Calculated properties

According to rVV10, monoclinic SrPb$_2$I$_2$Br$_4$ (Pm, No. 6) has an E$_{mix}$ (ref. SrPb$_2$Br$_6$ and SrPb$_2$I$_6$, both R-3m) of 13.75 meV/atom.